Calculated properties

compound  space group  case  functional  remark  mean distance to the nearest neighbour [Å]  distance between the film's outermost nuclei [Å]  shortest distance between two atoms [Å]
CsAuF$_{6}$(11$\bar{2}$0) surface  R$\bar{3}$m, No. 166  4.0 Å thin film  HSE06  -  2.045  2.636  1.896
AuAl(101) surface  P4/nmm, No. 129  8.8 Å thin film  r²SCAN  -  2.579  7.856  2.542
VMoSi(10$\bar{1}$0) surface  P$\bar{6}$2m, No. 189  5.7 Å thin film  r²SCAN  -  2.494  4.128  2.389
Cd$_{2}$Hg$_{2}$STe$_{3}$(010) surface  Cm, No. 8  4.5 Å thin film  r²SCAN  -  2.631  3.137  2.482
Nb$_{5}$Mo$_{4}$(110) surface  I4/mmm, No. 139  6.8 Å thin film  r²SCAN  -  2.729  4.448  2.712
Nb$_{5}$S$_{2}$(110) surface  I4/mmm, No. 139  9.5 Å thin film  r²SCAN  -  2.553  7.649  2.454
PrSF(100) surface  P4/nmm, No. 129  3.9 Å thin film  GGA-PBEsol  -  2.505  2.918  2.413
Rh$_{4}$InSe$_{8}$(001) surface  F$\bar{4}$3m, No. 216  15.8 Å thin film  r²SCAN  -  2.464  13.68  2.347
Ba$_{4}$LaO$_{5}$(100) surface  I4, No. 79  12.8 Å thin film  r²SCAN  -  2.459  12.44  2.268
CdZn$_{2}$S$_{3}$(11$\bar{2}$0) surface  R3m, No. 160  7.8 Å thin film  HSE06  -  2.322  6.635  2.248
PuCl3  P63/m  (0001) surface, 4.2 Å film  GGA-PBEsol  -  2.700  2.883  2.700
Sc2ZrNiAu2Al3  Amm2  (010) surface, 6.2 Å film  r²SCAN  -  2.592  4.613  2.423
VFeSb  P63/mmc  (11-20) surface, 6.5 Å film  GGA-PBEsol  doubtful  2.568  5.004  2.522
Nb$_{5}$V(010) surface  C2/m, No. 12  6.8 Å thin film  GGA-PBEsol  -  2.707  4.436  2.669
Ti$_{3}$FeRh$_{2}$(110) surface  P4/mmm, No. 123  6.2 Å thin film  r²SCAN  -  2.529  4.333  2.389
La$_{2}$NBi(100) surface  P4/nmm, No. 129  9.5 Å thin film  r²SCAN  -  2.530  7.492  2.196